tetragonal intermetallic Ni2Cu2Al (I4/mmm, No. 139), (001) biaxial strain, ε = +1% by PET-OMat-S (machine-learned potential) → strain energy 0.189 meV/atom, mean biaxial stress (tension positive) 0.289 GPa
rhombohedral LaPd2Si (lanthanum palladium silicide) (R-3m, No. 166), cell parameters taken from LaPd2Ga by r²SCAN → lowest Γ-point phonon frequency excluding acoustic modes (imaginary reported as negative) 75.64 cm-1
monoclinic Rb2InScS4 (rubidium indium scandium sulfide) (P2/m, No. 10), cell parameters taken from Rb2YScS4 by r2SCAN+D3(BJ)-ATM → static ε_r 14.3
monoclinic intermetallic Zr2Co2NiPd (C2/m, No. 12) by GGA-PBEsol → B_0 195 GPa